compound	symmetry	system	theory	remark	result
diamond (C)	-	Mo in an interstitial position, neutral, 1e20 defects/cm³	PBEsol (partly with r²SCAN force constants) + T-matrix and Boltzmann transport	the same calculation in r2SCAN missed its lab check; from a small supercell, whose images affect the defect strongly	phonon thermal conductivity at room temperature with mean free paths limited to 20 nm by boundary scattering 57.6 W m⁻¹ K⁻¹; phonon thermal conductivity at room temperature with mean free paths limited to 100 nm by boundary scattering 137 W m⁻¹ K⁻¹; phonon thermal conductivity at room temperature with mean free paths limited to 1000 nm by boundary scattering 229 W m⁻¹ K⁻¹
4H-SiC	P63mc	V on Si's site, 4H polytype, quasi-cubic (k) Si site, charge +1, no free-carrier scattering, 1e20 defects/cm³, averaged over directions	PBEsol (partly with r²SCAN force constants) + T-matrix and Boltzmann transport	the same calculation in r2SCAN missed its lab check on dopants that give free carriers; from a small supercell, whose images affect the defect strongly	κ_lat at room temperature with the defects modeled as pure mass disorder 304 W m⁻¹ K⁻¹
2H-AlN	-	P-on-Al substitution, charge -2, P relaxed off the site, no free-carrier scattering, averaged over directions	PBEsol (partly with r²SCAN force constants) + T-matrix and Boltzmann transport	the same calculation in r2SCAN missed its lab check on dopants that give free carriers; the defect's scattering is probably a little low	lattice thermal conductivity at room temperature for a defect concentration of 1 × 10¹⁷ cm⁻³ 310 W m⁻¹ K⁻¹; phonon thermal conductivity at room temperature and a defect density of 1 × 10¹⁸ cm⁻³ 294 W m⁻¹ K⁻¹; lattice heat conductivity for 1 × 10¹⁹ defects per cubic centimeter at room temperature 216 W m⁻¹ K⁻¹; 300 K lattice thermal conductivity at a defect density of 1E20 cm-3 84.0 W m⁻¹ K⁻¹
cubic BAs	-	Sn-on-B substitution, charge +1, no free-carrier scattering	r²SCAN + T-matrix and Boltzmann transport	this method missed its lab check on dopants that give free carriers	lattice thermal conductivity at room temperature for a defect concentration of 1 × 10¹⁷ cm⁻³ 1420 W m⁻¹ K⁻¹; phonon thermal conductivity at room temperature and a defect density of 1 × 10¹⁸ cm⁻³ 1190 W m⁻¹ K⁻¹; lattice heat conductivity for 1 × 10¹⁹ defects per cubic centimeter at room temperature 533 W m⁻¹ K⁻¹; 300 K lattice thermal conductivity at a defect density of 1E20 cm-3 139 W m⁻¹ K⁻¹; lattice thermal conductivity at room temperature for a defect concentration of 1 × 10²¹ cm⁻³ 42.6 W m⁻¹ K⁻¹
zinc indium gallium oxide ZnInGaO4	R3m	P-on-In substitution, ordered model, charge +2, no free-carrier scattering, averaged over directions	HSE06 (partly with r²SCAN force constants) + T-matrix and Boltzmann transport	the same calculation in r2SCAN missed its lab check on dopants that give free carriers; the defect's scattering is probably a little low; the real, disordered material conducts heat much less well	lattice thermal conductivity at room temperature for a defect concentration of 1 × 10¹⁷ cm⁻³ 25.4 W m⁻¹ K⁻¹; phonon thermal conductivity at room temperature and a defect density of 1 × 10¹⁸ cm⁻³ 25.3 W m⁻¹ K⁻¹; lattice heat conductivity for 1 × 10¹⁹ defects per cubic centimeter at room temperature 24.5 W m⁻¹ K⁻¹; 300 K lattice thermal conductivity at a defect density of 1E20 cm-3 19.9 W m⁻¹ K⁻¹; lattice thermal conductivity at room temperature for a defect concentration of 1 × 10²¹ cm⁻³ 11.0 W m⁻¹ K⁻¹
wurtzite GaN	-	Mg in an interstitial position, charge +2, no free-carrier scattering, averaged over directions	HSE06 (partly with r²SCAN force constants) + T-matrix and Boltzmann transport	the same calculation in r2SCAN missed its lab check on dopants that give free carriers; the defect's scattering is probably a little low	lattice thermal conductivity at room temperature for a defect concentration of 1 × 10¹⁷ cm⁻³ 238 W m⁻¹ K⁻¹; phonon thermal conductivity at room temperature and a defect density of 1 × 10¹⁸ cm⁻³ 234 W m⁻¹ K⁻¹; lattice heat conductivity for 1 × 10¹⁹ defects per cubic centimeter at room temperature 203 W m⁻¹ K⁻¹; 300 K lattice thermal conductivity at a defect density of 1E20 cm-3 125 W m⁻¹ K⁻¹; lattice thermal conductivity at room temperature for a defect concentration of 1 × 10²¹ cm⁻³ 58.0 W m⁻¹ K⁻¹
beta-Ga2O3	C2/m	As-on-O substitution, threefold (two tetrahedral Ga neighbors) O site, charge +1, no free-carrier scattering, 1e20 defects/cm³, averaged over directions	PBEsol (partly with r²SCAN force constants) + T-matrix and Boltzmann transport	the same calculation in r2SCAN missed its lab check on dopants that give free carriers; the defect's scattering is probably a little low	LTC at room temperature with the defect modelled solely by changes in interatomic force constants 13.0 W m⁻¹ K⁻¹
diamond cubic Si	Fd-3m	In on Si's site, charge -1, no free-carrier scattering, 1e20 defects/cm³	r²SCAN + T-matrix and Boltzmann transport	this method missed its lab check on dopants that give free carriers	κ_lat at room temperature with the defects modeled as pure mass disorder 78.0 W m⁻¹ K⁻¹; LTC at room temperature with the defect modelled solely by changes in interatomic force constants 125 W m⁻¹ K⁻¹
corundum (Al2O3)	-	Ga-on-Al substitution, charge -2, Ga relaxed off the site, no free-carrier scattering, 1e20 defects/cm³, averaged over directions	HSE06 (partly with r²SCAN force constants) + T-matrix and Boltzmann transport	the same calculation in r2SCAN missed its lab check on dopants that give free carriers; the defect's scattering is probably a little low; may not be converged in the phonon mesh	LTC at room temperature with the defect modelled solely by changes in interatomic force constants 28.3 W m⁻¹ K⁻¹
wurtzite ZnO	P63mc	interstitial Cu, charge +1, no free-carrier scattering, averaged over directions	HSE06 (partly with r²SCAN force constants) + T-matrix and Boltzmann transport	the same calculation in r2SCAN missed its lab check on dopants that give free carriers; the defect's scattering is probably a little low	lattice thermal conductivity at room temperature for a defect concentration of 1 × 10¹⁷ cm⁻³ 54.1 W m⁻¹ K⁻¹; phonon thermal conductivity at room temperature and a defect density of 1 × 10¹⁸ cm⁻³ 53.5 W m⁻¹ K⁻¹; lattice heat conductivity for 1 × 10¹⁹ defects per cubic centimeter at room temperature 49.0 W m⁻¹ K⁻¹; 300 K lattice thermal conductivity at a defect density of 1E20 cm-3 32.9 W m⁻¹ K⁻¹; lattice thermal conductivity at room temperature for a defect concentration of 1 × 10²¹ cm⁻³ 14.1 W m⁻¹ K⁻¹
rutile SnO2	-	Sb-on-Sn substitution, charge +1, no free-carrier scattering, 1e20 defects/cm³	PBEsol (partly with r²SCAN force constants) + T-matrix and Boltzmann transport	the same calculation in r2SCAN missed its lab check on dopants that give free carriers; the defect's scattering is probably a little low	in-plane (⊥ c) lattice thermal conductivity at room temperature 31.7 W m⁻¹ K⁻¹; κ_ph(300 K) along c 47.0 W m⁻¹ K⁻¹